tetragonal Ta5Mo(110) surface (No. 123), 9.2 Å film by r²SCAN+SOC => workfunction 4.84 eV
FrZnBi, (11-20) film, about 9 Å thick, with P for the outermost Bi by BEEF-vdW => CBM depth below vacuum 2.64 eV
orthorhombic La2Al2Ge (No. 63) by PET-OMat-S (machine-learned potential) => V/N 25.8 A^3/atom
trigonal Rh2Co (No. 164) by PET-OMat-S (machine-learned potential) => polycrystalline shear modulus in the Voigt-Reuss-Hill approximation 123.2 GPa, Young's modulus (Voigt–Reuss–Hill average) 311.8 GPa, elastic constant C11 419.2 GPa, elastic constant C12 139.7 GPa, elastic constant C13 113.8 GPa, elastic constant C33 422.9 GPa
monoclinic YSeO3F (No. 14), substitutional sulfur impurity at the selenium site, 1 in 4 by optB86b-vdW => calculated max. energy gap near E_F 4.053 eV, calculated occupied-unoccupied gap 4.053 eV
tetragonal Zr4PtGa (No. 124) by DFT (r2SCAN) => density of states N(E) averaged over approximately E_F ± 0.4 eV 1.129 states/eV per atom
CaMg4Au2 (P42/mnm), (001) surface, 6.7 Å film by v2-sregTM (remark: doubtful) => density of states N(E) averaged over approximately E_F ± 0.2 eV 0.538 states/eV per atom
tetragonal ordered La3In0.75Al0.25 (No. 123), neutral lanthanum vacancy (site 5 of 5), 32-atom cell by DFT (r2SCAN) => density of states N(E) averaged over approximately E_F ± 0.4 eV 1.175 states/eV per atom
Sc3RuAl3Sn2 (P-62m) by SevenNet-l3i5 (machine-learned potential) => elastic constant C44 45.27 GPa, ν_H 0.325, longitudinal sound speed in the polycrystalline material 5.032 km s⁻¹, transverse elastic wave velocity in the polycrystal 2.565 km s⁻¹, elastic Debye temperature θ_D 318.0 K
BaWO4 (C2/c), Ge substituting for O, 1 in 16 by DD-RSH-CAM (remark: doubtful: the cells may differ in a second way, such as a distortion that only some of them made, so their differences needn't come from the stated change) => calculated max. energy gap near E_F 3.102 eV, calculated occupied-unoccupied gap 3.102 eV
tetragonal Hf3FeRh2(110) surface (No. 123), 8.8 Å film by DFT (r2SCAN) (remark: doubtful) => γ_surf 1.85 J m-2
hexagonal Ta4B3Sn (No. 194), neutral tantalum vacancy (6-fold site), 48-atom cell by r²SCAN+SOC => density of states N(E) averaged over approximately E_F ± 0.4 eV 0.267 states/eV per atom
tetragonal Ir2CoZn(100) surface (No. 119), 7.4 Å film by PBEsol+DMFT => maximum long-time d-shell magnetic moment in the paramagnetic phase 1.054 μ_B, maximum equal-time d-shell moment 1.679 μ_B, quasiparticle mass enhancement 1.869
CsNaCd2Sb2 (P-3m1), (11-20) surface, 12.1 Å film by DFT (LDA) => VBM depth below vacuum 3.79 eV
K2YO6I (Fm-3m), (110) surface, 8.7 Å film by r²SCAN+D3(BJ) => γ_surf 1.51 J m-2
tetragonal ScAl2Si (No. 119) by PET-MAD-S 1.6 (machine-learned potential) => lowest ω_opt(Γ) (< 0 if imaginary) 124.9 cm⁻¹
orthorhombic Pd5Ni4 (No. 71) by DFT (r2SCAN) => unit-cell edge length a 2.714 Å, cell parameter along the b axis 8.087 Å, cell length c 10.87 Å, density 10.67 g/cm3, avg. NN distance r_NN 2.570 Å, minimum interatomic distance 2.549 Å
RhSn4 (Ccce), (110) surface, 8.3 Å film by DFT-PBEsol => density of states N(E) averaged over approximately E_F ± 0.2 eV 0.518 states/eV per atom
rhombohedral Fe3Ge2(10-11) surface (No. 166), 16.7 Å film by DFT-PBEsol => workfunction 4.68 eV
tetragonal IrCu2Al9 (No. 123), neutral aluminum vacancy (site 1 of 4), 48-atom cell by DFT (r2SCAN) => density of states N(E) averaged over approximately E_F ± 0.4 eV 0.319 states/eV per atom
tetragonal MgGa2GeN4(100) surface (No. 121), 6.9 Å film by PBEsol+D3 => workfunction 5.61 eV
monoclinic Cd3HgZn6S10 (No. 6) by Stillinger-Weber (force field) => bulk modulus B_0 83 GPa
CsTlF2 (C2/m), (001) surface, 16.2 Å film by hybrid DFT (HSE06) => calculated band gap 4.93 eV
rhombohedral Ga2Al3N3P2 (No. 160), substitutional germanium impurity at the phosphorus site (next to 1 Al and 3 Ga), 1 in 8 by MS-PBEl => density of states N(E) averaged over approximately E_F ± 0.4 eV 0.099 states/eV per atom